{"formula": "cubic BN", "case": "nearest-neighbor Be_B–V_N pair, charge-state-specific ground-state geometry", "xc": "r2SCAN", "remark": "not checked against measurements", "lowest principal value of the elastic dipole (positive if it expands the crystal) (charge +2, Fermi level at the valence band top) [eV]": 7.3, "middle principal value of the elastic dipole (positive if it expands the crystal) (charge +2, Fermi level at the valence band top) [eV]": 18.7, "highest principal value of the elastic dipole (positive if it expands the crystal) (charge +2, Fermi level at the valence band top) [eV]": 18.7}
{"formula": "amorphous In-Ga-Zn-O (In:Ga:Zn = 2:1:3)", "case": "In atom (bonded to 5 O; to 6 O without the defect; 2.18 Å from the defect) at an O vacancy (charge 0; the missing O was bonded to 3 In and 1 Zn; nearest metals In at 2.2 Å, In at 2.3 Å, Zn at 2.4 Å, Zn at 3.2 Å and Zn at 3.2 Å)", "xc": "HSE06 on r2SCAN geometries", "remark": "such values missed their lab check, which had only other elements; a learned potential made the glass; it may ionize in a larger cell; includes a lasting rearrangement of the glass", "quadrupole coupling C_Q of ¹¹⁵In [MHz]": 200}
{"formula": "F segregant at the Ti-terminated Al(111)/TiN(111) coincidence interface", "case": "solute coverage 1 atom per 0.90 nm², 13:12 coincidence cell, 16.1° rotation, TiN strained -1.7% and -1.7%", "xc": "PBEsol", "remark": "not checked against measurements; an idealized interface, with no sites tried inside the TiN", "segregation energy from its most stable form, off the lattice sites beside an empty Al site, in bulk Al (negative if bound) (most stable site) [eV]": -0.68}
{"formula": "gaseous YCp2(SH)⁺", "case": "doublet, cation of: bis(cyclopentadienyl)(sulfanyl)yttrium", "xc": "ωB97X-D3(BJ)", "zero-point energy [eV]": 4.839}
{"formula": "amorphous indium zinc oxide with an atomic In:Zn ratio of 1:3", "case": "H atom (of a hydroxyl; nearest O at 1.005 and 1.66 Å; its O has Zn at 2.04 Å (which has 4 O), Zn at 2.05 Å (4 O), In at 2.21 Å (6 O)) at interstitial H (charge +1; as a hydroxyl; nearest metals Zn at 2.3 Å, Zn at 2.4 Å, In at 2.7 Å, Zn at 2.9 Å and Zn at 3.2 Å)", "xc": "HSE06 on r2SCAN geometries", "remark": "such values missed their lab check, which had only other elements; a learned potential made the glass; includes a lasting rearrangement of the glass", "quadrupole coupling C_Q of ²H [MHz]": 0.186, "field-gradient asymmetry η": 0.03}
{"formula": "clean Cu(111) + 6.1 O/nm²", "case": "recoil ejection of O from the surface, oxygen at the very top of the slab, attached through 3 O–Cu bonds, recoiling perpendicularly outward, 0 K, 0.66 nm² cell", "xc": "RPBE on r2SCAN geometries", "remark": "the same calculation in r2SCAN missed its lab check on differences between elements' cohesive energies", "frozen-atom removal energy (to take neutral O far away with every atom frozen) [eV]": 3.98}
{"formula": "decomposition of adsorbed Al(CH3CH(CH2)CH3)3 to Al(CH3CH(CH2)CH3)2* + CH3CH(CH2)CH3* on the Al-terminated Ni2Al3(10-11) slab", "xc": "r2SCAN+rVV10//rev-vdW-DF2", "remark": "this method puts whole depositions too far uphill", "reaction energy (each species adsorbed separately) [eV]": -0.91}
{"formula": "ordered Mg0.75Cd0.25Te", "sg": "P-43m", "case": "H_i, alloy with ordered site occupancies", "xc": "HSE06", "distance from the H atom to its nearest neighbour, Te (charge +1) [Å]": 1.68, "distance from the H atom to its nearest neighbour, Mg (charge -1) [Å]": 2.04}